DFT results

adsorbate-free W (110) facet, C atom (in C10H10Hf; bonded to H, 2 C and Hf; one of 7 alike) of reacted HfCp2Me2 (split into C10H10Hf (on W) and 2 × CH3 (on W)), coverage = 0.88/nm2
functional: RPBE ΔSCF on r2SCAN+rVV10 geometries
remark: not checked against measurements; other products may be lower
core-level C 1s binding-energy shift (relative to C bonded to H, 2 C and Hf in gaseous HfCp2Me2, after adding the adsorbate-free surface's work function): -0.75 eV

the gas-phase ligand exchange AlF3 + SiH2Cl2 → AlClF2 + SiH2ClF
functional: ωB97M-V//ωB97X-D3(BJ)
Eckart tunneling factor at the highest transition state (100 °C): 1
Eckart tunneling factor at the highest transition state (200 °C): 1
Eckart tunneling factor at the highest transition state (300 °C): 1
Eckart tunneling factor at the highest transition state (400 °C): 1

reaction Ni(CH2CHCH2)(Cp)* → Ni(CH2CHCH)(Cp)* + H* on Si-terminated NiSi2(111)
functional: rev-vdW-DF2
remark: this method puts whole depositions too far uphill
reaction energy (each species adsorbed separately): -0.43 eV

otherwise H-covered 4H-SiC(000-1), reaction N2(g) → N2* (addition to dangling bonds; one N atom bonds to each site) at two neighbouring top atoms (bare C and bare C), 0.98 nm² cell
functional: rev-vdW-DF2//r2SCAN+rVV10
remark: not checked against measurements
adsorption energy before reaction (negative if bound): -0.11 eV
reaction energy (from the separated reactants to the product): -0.28 eV

the reaction CCN* → CN* + C* on Ni-terminated δ-Ni2Si(100) (axes b < a < c)
functional: RPBE//rev-vdW-DF2
remark: not checked against measurements
reaction energy (each species adsorbed separately): -0.09 eV

isolated W adatom on Pt(111)
functional: r2SCAN+rVV10
remark: the program warned about an electronic state
energy change on exchange with a surface atom: -2.166 eV

NiAs-type NiSb
functional: DFT (r2SCAN)
remark: not checked against measurements
share of the projected density of states at the Fermi level (Ni s orbitals): 2 %
share of the projected density of states at the Fermi level (Ni p orbitals): 3 %
share of the projected density of states at the Fermi level (Ni d orbitals): 49 %
share of the projected density of states at the Fermi level (Sb s orbitals): 8 %
share of the projected density of states at the Fermi level (Sb p orbitals): 37 %

bare Rh(111), C atom (in CO; bonded to O, and to 3 Rh of the surface; one of 2 alike) of reacted Mo(CO)6 (split into C4MoO4 (on Rh) and 2 × CO (on Rh)), coverage 1.01 per nm²
functional: r2SCAN ΔSCF on r2SCAN+rVV10 geometries
remark: not checked against measurements; other products may be lower
core-level C 1s binding-energy shift (relative to C bonded to O and Mo in gaseous hexacarbonylmolybdenum, after adding the adsorbate-free surface's work function): -3.04 eV
initial-state part of the C 1s shift (relative to C bonded to O and Mo in gaseous hexacarbonylmolybdenum, after adding the adsorbate-free surface's work function): -0.25 eV
final-state (screening) part of the C 1s shift (relative to C bonded to O and Mo in gaseous hexacarbonylmolybdenum, after adding the adsorbate-free surface's work function): -2.79 eV

Si(100)-p(2×2) + 5.1 F/nm², adsorbed on the bare buckled-dimer surface, reaction 1/2 F2(g) → F(surface), periodic surface cell, 1.18 nm² in area
functional: r2SCAN+rVV10
remark: this method missed its lab check on metals
mean reaction energy (from zero up to this coverage): -4.87 eV
mean reaction energy (from 3.4 per nm² up to this coverage): -4.87 eV

barium-doped Hf$_{0.5}$Zr$_{0.5}$O$_{2}$ in the polar Pca2_1 phase, Ba on 3.12% of cation sites with compensating V_O on 1.56% of O sites, (111)-oriented film at -1% biaxial strain, single Zr$_{16}$Hf$_{15}$BaO$_{63}$ special quasirandom structure
functional: DFT (LDA)
remark: not checked against measurements
calculated band gap (counting any defect levels): 3.79 eV

beta-Si3N4 (P63/m), Re on Si's site, net spin 1 μB at charge +2 and 2 μB at charge +1
functional: HISS + one-dimensional multiphonon theory with HSE06 coupling
remark: other routes probably dominate; such values missed their lab check badly, and real capture can be far faster
direct multiphonon capture cross-section at 300 K (hole capture at charge +1): 4.5e-21 cm²

attack of aqueous H$_{3}$PO$_{4}$ that severs the Zn–O bond of Zn(OH)(H$_{2}$O)$_{2}$–OSn(OH)$_{3}$ (a molecular model of indium, gallium, zinc or tin oxides such as IGZO or ITO), 3 additional explicit water molecules, 1 M etchant, pathway in which the metal first binds the incoming group
functional: ωB97M-V/C-PCM//B3LYP-D4
remark: this method missed its lab check; includes the metal's uptake of water; the metal may hold too few waters; forms with a further bridge, which can be much lower, were left out
Gibbs energy of the reactant complex relative to the separated reactants (25 °C): -120.3 kJ/mol
Gibbs energy of the first transition state relative to the separated reactants (Zn-O forms, 25 °C): -117.6 kJ/mol
Gibbs energy of the intermediate relative to the separated reactants (with the bond whole and a new group other than water on the metal, 25 °C): -122.6 kJ/mol
Gibbs energy of the second transition state relative to the separated reactants (Zn-O breaks, 25 °C): -103.8 kJ/mol
Gibbs energy of the product complex relative to the separated reactants (25 °C): -101.9 kJ/mol